barite-type barium chromate(VI) / r2SCAN shifted to the HSE06 gap / RI at 589 nm (along a): 2.12 / refractive index n along [010] at λ = 589 nm: 2.07 / refractive index n<sub>c</sub> at 589 nm: 2.08; vs observed: refractive index = 1.96 (hashemite, at 589 nm, orthorhombic)
calcium indium gallium telluride (Ca<sub>2</sub>InGaTe<sub>5</sub>) (Cmc2<sub>1</sub>, no. 36) / r2SCAN+rVV10 shifted to the HSE06 gap / RI at 589 nm (along a): 3.61 / refractive index n along [010] at λ = 589 nm: 3.36 / refractive index n<sub>c</sub> at 589 nm: 3.37